Calculated properties

rhombohedral ordered Ga<sub>0.4</sub>Al<sub>0.6</sub>As (space group R3m, No. 160) by GGA-PBEsol (remark: doubtful) -> mean electronic relative permittivity 11.13, long-wavelength refractive index (mean over directions) 3.337